Calculated properties

Q: What does r2SCAN+rVV10 give for SiH2Cl2 adsorbed on fluorinated bixbyite In2O3(111) with 3.4 bridging F per nm² (molecularly adsorbed at 0.56 per nm²) (remark: partly dissociated, with a bond stretched by over 18%; at best metastable, as a reacted form is lower in r2SCAN+rVV10; a bond of the surface opens)?
A: The shortest Cl-In bond length between adsorbate and surface is 2.56 angstrom, the shortest Si-F bond length between adsorbate and surface is 1.62 angstrom, the maximum adsorption-induced Si–Cl bond length change is 0.444 angstrom and the maximum adsorption-induced Si–H bond length change is -0.012 angstrom.